Simulation summary

| compound | case | theory | remark | ΔE for detaching one adatom to infinite separation on the surface [eV] |
|---|---|---|---|---|
| cluster of 5 In atoms on Ir(111) | lowest form found, unreacted with the surface | RPBE | the same calculation in r2SCAN+rVV10 missed its lab check; a larger cell may hold a lower, longer shape | -0.04 |
| magnesium cluster (n = 3) on a bare AlN(101̄0) substrate | lowest form found, unreacted with the surface | r²SCAN+rVV10 | this method missed its lab check; the program warned about an electronic state | -0.01 |